Calculated properties

Task: estimate the DFT (r2SCAN) result for LaBiScAlO6 (space group R3, rhombohedral) (remark: doubtful: it includes the strain energy of another functional's geometry).
Answer: formation energy -3.1 eV per atom

Q: What does DFT-PBEsol give for the (110) surface of TeSe (space group P4/mmm) (17.2 Å film)?
A: The WF is 4.7 eV.

Q: What does PET-OMat-S (machine-learned potential) give for the (010) surface of Hf2CN (space group C2/m) (8.1 Å film)?
A: The surface energy per unit area is 2.9 J/m^2.

Task: estimate the LDA (VWN) result for WC-type tantalum carbide.
Answer: average DOS within approximately ±0.4 eV of the Fermi level 0.748 states/eV per atom

Q: What does DFT-PBE give for In4AlGa3O12 (space group R3, rhombohedral)?
A: The m_e* is 0.19 m_e.

Task: estimate the DFT-PBE result for HfZr (space group P-6m2).
Answer: a-axis lattice constant 3.214 angstrom and c-axis lattice parameter 5.122 angstrom

Q: What does MACE-MPA-0 (machine-learned potential) give for Cu2Ti3TeP6O24 (space group R3, rhombohedral)?
A: The formation energy is -2.3 eV per atom.

Task: estimate the PBE+D3(BJ) result for vanadium replacing Ti in ZrTiS4 (space group P-3m1, trigonal) (1 out of 4).
Answer: total spin magnetic moment of the cell 1.062 μ_B and maximum local spin moment 0.990 μ_B

Task: estimate the DFT-PBE result for a (010) slab of K2CuAs (space group Cmcm, orthorhombic) (15.2 Å thick film).
Answer: average nearest-neighbor distance ⟨d_NN⟩ 2.807 angstrom, slab thickness between the outermost nuclei 14.43 angstrom and minimum nearest-neighbour distance 2.297 angstrom

Task: estimate the DFT (r2SCAN) result for In substituting for Al (next to 3 As and 1 Sb) in GaAl4As3Sb2 (space group Cm) (1 in 12).
Answer: substitutional energy 0.3 eV

Q: What does DFT-PBEsol give for a (110) film of InTe (about 11 Å thick, with Pb for the outermost In)?
A: The WF is 3.9 eV.

Q: What does DFT-PBE give for a neutral Te monovacancy (site 1 of 3) in Zn2SeTe (space group P3m1, trigonal) (36 atoms per supercell)?
A: The average outward relaxation of the first-neighbor shell around the defect is -0.361 angstrom and the largest displacement magnitude among host-lattice atoms is 0.662 angstrom.

Task: estimate the DFT-PBE result for a (111)-oriented film of cobalt disilicide (ca. 12 Å thick, outermost silicon exchanged for titanium).
Answer: WF 3.0 eV

Q: What does DFT-PBE give for the (110) surface of MnFe (space group P4/mmm) (5.1 Å film) (remark: doubtful)?
A: The WF is 4.0 eV.

Q: What does DFT-PBE give for W substituting for Mo (site 2 of 2) in MoN (space group P63/mmc) (1 in 16) (remark: doubtful: it includes the strain energy of another functional's geometry)?
A: The substitutional energy is 0.5 eV.

Task: estimate the r²SCAN+D3(BJ) result for BiSb5Te9 (space group Cm, monoclinic).
Answer: hole conductivity effective mass (directional harmonic mean) 0.093 m_e

Task: estimate the DFT-PBEsol result for PtNiGeSi (space group P4mm, tetragonal).
Answer: Fermi velocity averaged over the Fermi surface 6.357 10⁵ m/s

Q: What does DFT-PBE give for Fe3NiB2 (space group Fmm2, orthorhombic)?
A: The calculated energy gap is 0.0 eV.

Task: estimate the DFT-PBE result for a (110) slab of MnPdNiAl (space group P4mm, tetragonal) (4.2 Å thick film).
Answer: average DOS within approximately ±0.2 eV of the Fermi level 0.555 states/eV per atom, spin polarization around the Fermi energy -19.95 % and maximum local spin moment 3.745 μ_B

Q: What does DFT-PBEsol give for a (110) slab of LiBi (space group P4/mmm, tetragonal) (9.4 Å thick film) (remark: doubtful)?
A: The surface energy per unit area is 0.5 J/m^2.

Q: What does PBE+D3 give for a neutral Cu interstitial in Zn2SiO4 (space group I-42d) (28-atom cell)?
A: The calculated maximum gap around the Fermi energy is 1.499 eV and the calculated energy gap between occupied and unoccupied states is 0.000 eV.
In the lab, undoped Zn2SiO4 (willemite, R-3) shows a band gap of 5.4 eV.

Task: estimate the HSE06@PBE result for a (11-20) slab of Mg2SSe (space group R3m, rhombohedral) (10.1 Å thick film).
Answer: valence band maximum below the vacuum level 6.8 eV

Task: estimate the PBE0@PBE result for a (110) slab of zinc-blende SiGe (H-passivated thin film, t = 7.9 Å).
Answer: calculated energy gap 2.6 eV
When Si0.5Ge0.5 (alloy, amorphous) is measured, the optical gap is 1.43 eV (film, hydrogenated a-Si,Ge:H, about 50 at.% Ge, magnetron sputtered, Tauc plot).

Q: What does hybrid DFT (HSE06) give for a 2D slab of Hf2ZrTiS8 (space group P2/m, monoclinic) (3-layer stack)?
A: The valence band maximum below the vacuum level is 6.8 eV.